r2SCAN+rVV10 predicts that Pd single atom on pristine 1H-phase WSe₂ monolayer, free-standing (remark: this method missed its lab check) has a binding energy at the global-minimum site with respect to the free atom, positive if bound of 2.26 eV, a transition-state energy relative to the isolated atom, for passage through the sheet of 1.55 eV, a lowest-energy-site energy with respect to bulk palladium of 2.18 eV and an E_f of the penetration transition state (μ_Pd = bulk Pd) of 5.98 eV.
HSE06 on r2SCAN geometries gives an O atom (bonded to 2 Ga and 1 Zn; to 3 Ga and 1 Zn without the defect; 3.34 Å from the defect) at interstitial H (charge -1; as a hydroxyl; nearest metals Ga at 2.3 Å, Zn at 2.6 Å, Ga at 2.7 Å, Zn at 2.9 Å and Zn at 3.3 Å) in amorphous mixed oxide of indium, gallium and zinc in the atomic proportions 1:3:2 (remark: such values missed their lab check; a learned potential made the glass; metals trap two of the electrons, and in HSE06 such forms are almost never as stable as charge +1) a ¹⁷O C_Q of 2.73 MHz.
r2SCAN gives Va_Si in diamond cubic elemental silicon (Fd3̄m, No. 227) (charge-state-specific ground-state geometry) (remark: the spin is unsure) an Ω_rel at q = 0 of -20.3 Å3, a minimum dE_f/dε over defect orientations for biaxial tensile strain in the (001) plane, charge state 0 of 44 meV/%, a maximum dE_f/dε over defect orientations for biaxial tensile strain in the (001) plane, charge state 0 of 378 meV/%, a dE_f/dε for uniaxial stress ∥ [110] (ε > 0 in tension, q = 0, min. over orientations) of 21 meV/% and a highest slope of formation energy vs. tensile strain among defect orientations, uniaxial stress along [110], charge 0 of 177 meV/%.
r2SCAN + harmonic transition-state theory gives a C dangling bond (three Si back bonds) near the interface of SiO₂ with the polar faces of 4H-SiC (0.8 Å into the 4H-SiC from interface 2, the C face, (000-1), of 4H-SiC against SiO2, total charge 0, reaction: C• + HF → C-F + H) (remark: one path at one site in one model; only H's modes are counted; no tunnelling; not checked against measurements) a kH/kD for the forward reaction at 125 °C of 7.2, a kH/kD for the forward reaction at 400 °C of 3.2, a hydrogen-to-deuterium isotope effect on the backward reaction rate at 125 °C of 1.3 and a hydrogen-to-deuterium isotope effect on the backward reaction rate at 400 °C of 1.4.